First-principles data

BaCo2N2 (I4/mcm) was studied in SOGGA11, where its density of states within about 0.4 eV of the Fermi level equals 0.300 states/eV per atom.

Within DFT-PBEsol, a neutral vacant gallium site (Va_Ga) in Mg6CuGa2 (P-62m) (27-atom simulation cell) is found to have a density of states within about 0.4 eV of the Fermi level of 0.364 states/eV per atom.

PtTa2Te5Se (Cm) was studied in optPBE-vdW, where its density of states within about 0.4 eV of the Fermi level equals 0.250 states/eV per atom.

A neutral vacant iron site (Va_Fe) in Sr2Fe2OSe2F2 (I4/mmm) (36-atom simulation cell) was studied in r2SCAN+rVV10, where its density of states within about 0.4 eV of the Fermi level equals 0.191 states/eV per atom, its spin polarisation near the Fermi level equals -90.12 %, its net spin moment of the cell equals 30 μB and its largest spin moment on one atom equals 3.627 μB.